DFT results

According to PBEsol + dilute-defect thermodynamics, interstitial Si in LuSi (space group Cmcm) (in an open site, not as a dumbbell, lowest such form found) (remark: not checked against measurements) has an effective defect formation energy E$_f$,eff from the local Arrhenius slope of concentration at 300 °C, stoichiometric compound of 3.11 eV, an effective defect formation energy E$_f$,eff from the local Arrhenius slope of concentration at 300 °C, off-stoichiometric with 0.2 at.% excess Lu of 5.38 eV and an effective defect formation energy E$_f$,eff from the local Arrhenius slope of concentration at 300 °C, off-stoichiometric with 0.2 at.% excess Si of 1.84 eV.
At the r²SCAN+rVV10 level, the band of the bend of OH bonded to two Al (the highest in wavenumber of 3 such; 4 modes per cell) at the reacting site before the step O-H* + O-HfCl3* → (O)2HfCl2* + HCl (earlier: HfCl4 binds at O-H and loses Cl as HCl) on hydroxylated α-Al2O3(0001), with 15.3 bridging OH per nm² (1.4 nm² cell) (remark: such values missed their lab check in r2SCAN+rVV10) shows an intensity-weighted average harmonic wavenumber of 946 cm^-1 and a harmonic frequency with H replaced by D of 728 cm^-1.